DFT results

crystal, symmetry, case, theory, remark, vacuum work function [eV]
GaMnNi2(100), I4/mmm, 3.7 Å thick layer, LDA, -, 4.60
Al3Cu2Ni(101), P4/mmm, 11.2 Å thick layer, vdW-DF3-opt1, -, 4.41
RhNbBaAs2(100), I-4m2, 8.2 Å thick layer, r²SCAN, -, 3.84
Fe3Al2B2, Cmmm, "(110) surface, 14.2 Å film", optB88-vdW, -, 4.62
La4Ag3Sn, I4/mmm, "(100) surface, 10.8 Å film", r2SCAN+SOC, -, 2.96
triniobium octabromide (Nb3Br8), -, "Hf on the Nb site in a sheet, 1 out of 9", PBEsol, doubtful, 4.34
rhodium monoarsenide (RhAs), Pnma, "(100) surface plane, 8.4 Å thick layer", TM, -, 4.85
Cu2AgMg, -, "(100)-oriented film, ~10 Å thick ({110} of the parent tetragonal lattice)", PBEsol, -, 4.01
ScMnRh2, Fm-3m, "(110) surface, 6.5 Å film", PBEsol, -, 4.35
InZnPt(110), F-43m, 10.9 Å thick layer, HSE06, -, 4.27
AgLa2Si(010), P21/m, 4.4 Å thick layer, r²SCAN, -, 2.57
TaHf2S3Te3, -, "Bi on the Te site (site 2 of 3) in a sheet, 1 out of 9", LDA, doubtful, 4.85
Mo2W3Nb(110), Imma, 8.1 Å thick layer, MS0, -, 3.99
Ga2Tb(11-20), P6/mmm, 8.4 Å thick layer, PBEsol, -, 4.25
Mo8W3Nb(010), Cmmm, 9.4 Å thick layer, HSE06, -, 4.11
Nb2CuSi2, Immm, "(100) surface, 3.7 Å film", r2SCAN+SOC, -, 4.18
PtCu4Ga, P-3m1, "(10-10) surface, 7.2 Å film", AM05, -, 4.81
NiIrBaAs2(100), I-4m2, 6.0 Å thick layer, HSE06, -, 3.41
SnNb2Ti(110), F-43m, 4.6 Å thick layer, PBEsol, -, 4.35
La2SbO2(101), I4/mmm, 7.7 Å thick layer, r2SCAN+SOC, "doubtful: the cells may differ in a second way, such as a distortion that only some of them made, so their differences needn't come from the stated change", 1.70
Zr2RhAu6, C2/m, "(001) surface, 12.5 Å film", HSE12s, -, 4.66
ZnRhSb(110), F-43m, 4.3 Å thick layer, HSE06, -, 4.46
TaHfSi(100), P4/nmm, 7.6 Å thick layer, SCAN+rVV10, -, 4.27
IrRhZnSn, F-43m, "(110) surface, 6.6 Å film", HSEsol, -, 4.82